Computed values

Task: estimate the DFT (PBEsol) result for monoclinic ordered Ag2GeS2Te0.5Se0.5 (space group Cm) (remark: doubtful).
Answer: hole effective mass mh* harmonically averaged over directions 0.159 m0

Task: estimate the DFT (r2SCAN) result for neutral chromium on the nickel site (next to 12 Ni) in tetragonal Cr-Ni compound CrNi3 (space group P4/mmm) (36-site supercell) (remark: doubtful).
Answer: mean outward relaxation of the nearest neighbours around the defect -0.019 Å and maximum host-atom displacement 0.066 Å